1. Y5Rh4Zn in P4/mmm: r²SCAN unscreened plasma energy of free electrons 3.96 eV, least unscreened plasma energy over polarisations 3.18 eV, lowest plasmon 11.53 eV, plasmonic quality −ε1/ε2 at 633 nm 0.53, sunlight absorbed by an opaque piece 40 %, daylight through a 10 nm film 45 %
2. Cr2NiRh5 in I4/mmm, tetragonal: r²SCAN unscreened plasma energy of free electrons 6.43 eV, least unscreened plasma energy over polarisations 6.27 eV, lowest plasmon 9.24 eV, plasmonic quality −ε1/ε2 at 633 nm 0.33, sunlight absorbed by an opaque piece 28 %, daylight through a 10 nm film 12 %